DFT results

PBE+D3 gives Rb₆BiAs in P4/mmm, #123 (pressurized to 1.5 GPa) a mean atomic volume of 38.1 Å³/atom.
rVV10 gives PbMnCl₆ in Pmma, #51 a lattice parameter a of 6.444 Å, a cell parameter along the b axis of 10.76 Å, a lattice parameter c of 6.160 Å, a ρ_calc of 3.693 g/cm³ and a ⟨dNN⟩ of 2.597 Å.
PET-OMat-S (machine-learned potential) gives CaHfPd10 in P6/mmm (remark: without LO-TO splitting) a highest Γ-point phonon frequency of 308 cm^-1.
PBE gives WN₂ in Fd3̄m, #227 (+3% [001] uniaxial strain) an E_strain of 4.122 meV/atom and a σ (uniaxial, tension positive) of 1.760 GPa.
HSE06@PBE gives Zn₆S₂Se₃Te in Cm, #8 (-2.4% [010] uniaxial strain) a calculated bandgap energy of 1.84 eV.
rVV10 gives CrSe₂ in P3̄m1, #164 a magnetic moment per atom of 0.74 μ_B/atom.
PBEsol predicts that In₃AlO₆ in R3, #146 (-0.75% [11̄00] uniaxial strain) (remark: doubtful) has a harmonic mean of the directional hole effective masses of 2.781 mₑ.
PBEsol predicts that Sn₃SiO₈ in Immm, #71 has a maximum distance from O to its first-shell neighbors of 2.062 Å.
PBE predicts that an atomically thin sheet of YCI (uniaxially strained by +3% along a shortest lattice vector, transverse dimensions unchanged) has a near-Fermi-level density of states (DOS, window half-width ≈ 0.2 eV) of 0.291 states/eV per atom, an E_strain of 5.972 meV/atom and a uniaxial stress as force per unit width (positive for tension) of 2.658 N/m.
rev-vdW-DF2 gives SnSeTe in P3m1, #156 a mean atomic volume of 29.0 Å³/atom.
As measured, LaLuO3 (perovskite, Pnma) has an optical gap of 5.6 eV. HSE06 gives LaLuO₃ in P3m1, #156 a calculated bandgap energy of 5.75 eV.
PBEsol predicts that GeSiO₄ in P2₁2₁2, #18 (+2.4% biaxial strain parallel to (100), zero out-of-plane strain) has a ⟨dNN⟩ of 1.836 Å, a shortest O–neighbor distance in the first coordination shell of 1.811 Å and a maximum distance from O to its first-shell neighbors of 1.965 Å.